Computed values

* PbS3 (P21/m): r2SCAN+rVV10 formation energy from the elements -0.3 eV per atom
* strontium nitride chloride (Sr2NCl) (R-3m), conduction electrons: r2SCAN with spin–orbit coupling maximum power factor per unit relaxation time (PF/τ) at room temperature 11 ×10¹⁰ W/(m K² s), maximum power factor per unit relaxation time (PF/τ) at 600 K 31 ×10¹⁰ W/(m K² s), maximum power factor per unit relaxation time (PF/τ) at 900 K 58 ×10¹⁰ W/(m K² s)
* Al2As2O7Sr (R32): r2SCAN meta-GGA constant-volume specific heat capacity at 298 K 0.534 J/g·K
* Nb3Te (Pm-3n): r2SCAN meta-GGA superconducting transition temperature for μ* = 0.10 5.3 K, superconducting transition temperature for μ* = 0.16 2.4 K
* AgPS (Pnma): r2SCAN meta-GGA average electronic dielectric constant 9.09
* caesium hexafluorozirconate (Cs2ZrF6) (P-3m1): r2SCAN meta-GGA r.m.s. amplitude of thermal vibration of Cs along the c-axis at T = 298 K 0.152 angstrom, rms vibrational amplitude of cesium in a direction perpendicular to c at 298 K 0.141 angstrom, r.m.s. amplitude of thermal vibration of Zr along the c-axis at T = 298 K 0.128 angstrom, rms vibrational amplitude of zirconium in a direction perpendicular to c at 298 K 0.114 angstrom, r.m.s. amplitude of thermal vibration of F along the c-axis at T = 298 K 0.177 angstrom, rms vibrational amplitude of fluorine in a direction perpendicular to c at 298 K 0.170 angstrom
* Cu2SnTe3 (Imm2), Sn 3d core-level photoemission, reference: white tin, in space group 141: r2SCAN meta-GGA binding energy relative to the Fermi level 486.06 eV, core-electron binding energy shift (ΔCEBE) 1.16 eV, core-level shift in the initial-state approximation 0.99 eV, final-state screening contribution to the chemical shift 0.17 eV
* BeAs2 (C2/c): HSE06 with spin–orbit coupling intrinsic Seebeck coefficient along the direction of highest electrical conductivity at 600 K -59 μV/K, intrinsic Seebeck coefficient along the direction of highest electrical conductivity at 900 K -62 μV/K, thermoelectric power of the undoped crystal along its second-best conducting axis at 600 K 173 μV/K, thermoelectric power of the undoped crystal along its second-best conducting axis at 900 K 90 μV/K, intrinsic Seebeck coefficient along the least conductive principal axis at 600 K 8 μV/K, intrinsic Seebeck coefficient along the least conductive principal axis at 900 K 45 μV/K
* Cs5Nb2S4Cl9 (Immm), at 300 K: r2SCAN+rVV10 median heat-carrier MFP 16 nm, median group velocity v_g of the heat carriers 1.5 km s⁻¹, median lifetime of heat-carrying phonons 10 ps
* GaIrRuZr (F-43m): r2SCAN meta-GGA (remark: without LO-TO splitting) highest-frequency Γ mode without LO–TO splitting 224 cm⁻¹
* BHO9P2RbSc (P-1): r2SCAN meta-GGA mean Rb on-site force constant 44 N/m, mean Sc on-site force constant 272 N/m, mean H on-site force constant 284 N/m, mean B on-site force constant 507 N/m, mean P on-site force constant 1036 N/m, mean O on-site force constant 392 N/m
* AgAsRb2S4 (P-1), hole carriers: HSE06 with spin–orbit coupling thermopower at room temperature for a doping level of 1e+18 cm⁻³ 644 μV/K, thermopower at room temperature for a doping level of 1e+19 cm⁻³ 446 μV/K, thermopower at room temperature for a doping level of 1e+20 cm⁻³ 255 μV/K, thermopower at room temperature for a doping level of 1e+21 cm⁻³ 99 μV/K